{"compound": "silver aluminum disulfide", "space_group": "P3m1", "system": "carbon incorporated on the sulfur sublattice (4-fold site), 1/18 substitution", "method": "optPBE-vdW", "energy of substitution [eV]": 5.6}
{"compound": "GaAlBN3", "space_group": "P2_1", "system": "silicon incorporated on the boron sublattice, 1/6 substitution", "method": "MACE-MPA-0 (machine-learned potential)", "energy of substitution [eV]": -0.3}
{"compound": "Cd7ZnSe5Te3", "space_group": "P3m1", "system": "P substituting for Se (site 3 of 5), 1 in 15", "method": "optPBE-vdW", "remark": "doubtful: it includes the strain energy of another functional's geometry", "energy of substitution [eV]": 1.7}
{"compound": "Y2AgNi3Ge4", "space_group": "C222", "system": "zinc incorporated on the germanium sublattice (site 2 of 3), 1/12 substitution", "method": "vdW-DF-C09", "remark": "doubtful: it includes the strain energy of another functional's geometry", "energy of substitution [eV]": 0.4}
{"compound": "CaRhIn4", "space_group": "Pmma", "system": "tin incorporated on the indium sublattice (next to 2 Ca, 8 In and 2 Rh), 1/16 substitution", "method": "r2SCAN+rVV10+SOC", "remark": "doubtful: it includes the strain energy of another functional's geometry", "energy of substitution [eV]": 0.1}
{"compound": "pyrite-type GeN2", "system": "beryllium incorporated on the germanium sublattice, 1/16 substitution", "method": "PBEsol", "energy of substitution [eV]": 0.4}
{"compound": "aluminium monoxycarbide", "space_group": "I-42d", "system": "sulfur incorporated on the oxygen sublattice, 1/8 substitution", "method": "SevenNet-0 (machine-learned potential)", "energy of substitution [eV]": 3.8}
{"compound": "Tl2CuAsO4", "space_group": "P2_1", "system": "silicon incorporated on the arsenic sublattice, 1/4 substitution", "method": "HSE06", "energy of substitution [eV]": -3.9}
{"compound": "VPd8", "space_group": "I4/mmm", "system": "gold incorporated on the palladium sublattice (next to 10 Pd and 2 V), 1/24 substitution", "method": "MS-B86bl", "remark": "doubtful: it includes the strain energy of another functional's geometry", "energy of substitution [eV]": 0.0}
{"compound": "MnFe5PtPd", "space_group": "Amm2", "system": "nickel incorporated on the platinum sublattice, 1/4 substitution", "method": "PET-OMat-S (machine-learned potential)", "energy of substitution [eV]": 0.5}
{"compound": "copper(II) aluminate", "space_group": "I4_1/amd", "system": "sodium incorporated on the aluminum sublattice, 1/8 substitution", "method": "PBEsol", "energy of substitution [eV]": 6.5}
{"compound": "RuIr3", "space_group": "P63/mmc", "system": "Co substituting for Ir, 1 in 18", "method": "PBEsol", "energy of substitution [eV]": 0.1}
{"compound": "Pt3Al", "space_group": "P4/mbm", "system": "Ga substituting for Al, 1 in 8", "method": "PBEsol", "energy of substitution [eV]": 1.0}
{"compound": "CaCdC2O6", "space_group": "R-3", "system": "lutetium incorporated on the calcium sublattice, 1/4 substitution", "method": "SCAN+rVV10", "remark": "doubtful: it includes the strain energy of another functional's geometry", "energy of substitution [eV]": 1.2}
{"compound": "MgCd2S3", "space_group": "P3m1", "system": "aluminum incorporated on the cadmium sublattice (site 4 of 4), 1/12 substitution", "method": "MS2", "remark": "doubtful: it includes the strain energy of another functional's geometry", "energy of substitution [eV]": -0.2}
{"compound": "Cd3HgSe4", "space_group": "Pmn21", "system": "Ga substituting for Hg, 1 in 4", "method": "PET-MAD-S 1.6 (machine-learned potential)", "energy of substitution [eV]": -0.8}
{"compound": "MoSi7C8", "space_group": "I-4m2", "system": "Bi substituting for Si (site 2 of 2), 1 in 14", "method": "HSE06", "energy of substitution [eV]": 5.7}
{"compound": "SrMg11Pt", "space_group": "C2/m", "system": "lanthanum incorporated on the strontium sublattice, 1/4 substitution", "method": "LDA", "remark": "doubtful: it includes the strain energy of another functional's geometry", "energy of substitution [eV]": -0.2}
{"compound": "Ba5Sb4", "space_group": "P2_1/c", "system": "lead incorporated on the antimony sublattice (7-fold site), 1/16 substitution", "method": "HSE06", "energy of substitution [eV]": 2.0}
{"compound": "thortveitite-type indium pyrosilicate", "system": "rhodium incorporated on the indium sublattice, 1/8 substitution", "method": "HSE06", "energy of substitution [eV]": 2.8}
{"compound": "Ta10Ge7", "space_group": "P-31m", "system": "indium incorporated on the germanium sublattice (6-fold site), 1/14 substitution", "method": "PBEsol", "energy of substitution [eV]": 2.7}
{"compound": "Sr2Rh4InAs3", "space_group": "C222", "system": "platinum incorporated on the rhodium sublattice (site 2 of 3), 1/12 substitution", "method": "PBEsol", "energy of substitution [eV]": 0.3}
{"compound": "In3GaAl2As6", "space_group": "Pm", "system": "zinc incorporated on the aluminum sublattice (site 2 of 2), 1/4 substitution", "method": "LDA", "remark": "doubtful: it includes the strain energy of another functional's geometry", "energy of substitution [eV]": 1.1}
{"compound": "Li2O", "space_group": "Fm-3m", "system": "Sb substituting for Li, 1 in 16", "method": "SevenNet-l3i5 (machine-learned potential)", "energy of substitution [eV]": 5.2}
{"compound": "Sc4Ru2GaSn", "space_group": "R-3m", "system": "aluminum incorporated on the gallium sublattice, 1/4 substitution", "method": "optB86b-vdW", "remark": "doubtful: it includes the strain energy of another functional's geometry", "energy of substitution [eV]": 0.3}
{"compound": "Hg3Zn2Se5", "space_group": "Cm", "system": "silver incorporated on the mercury sublattice (site 2 of 3), 1/9 substitution", "method": "MS-B86bl", "remark": "doubtful: it includes the strain energy of another functional's geometry", "energy of substitution [eV]": 0.6}
{"compound": "L21 MnFe2Si", "system": "lithium incorporated on the iron sublattice, 1/16 substitution", "method": "PBEsol", "energy of substitution [eV]": 0.7}
{"compound": "alpha-NbPd3", "system": "titanium incorporated on the palladium sublattice (site 2 of 2), 1/27 substitution", "method": "r2SCAN", "energy of substitution [eV]": 0.8}
{"compound": "MgCd2ZnTe4", "space_group": "Pmm2", "system": "Na substituting for Mg, 1 in 4", "method": "BEEF-vdW", "remark": "doubtful: it includes the strain energy of another functional's geometry", "energy of substitution [eV]": 1.2}
{"compound": "beta-tellurium(I) iodide", "system": "bismuth incorporated on the tellurium sublattice (5-fold site), 1/12 substitution", "method": "LDA", "remark": "doubtful: it includes the strain energy of another functional's geometry", "energy of substitution [eV]": 0.0}
{"compound": "HfNbRh6", "space_group": "P-6m2", "system": "Au substituting for Rh (site 2 of 2), 1 in 18", "method": "r2SCAN+SOC", "energy of substitution [eV]": 0.3}
{"compound": "zircon-type scandium orthovanadate", "space_group": "I4_1/amd", "system": "selenium incorporated on the oxygen sublattice, 1/24 substitution", "method": "OFR2", "remark": "doubtful: it includes the strain energy of another functional's geometry", "energy of substitution [eV]": 4.7}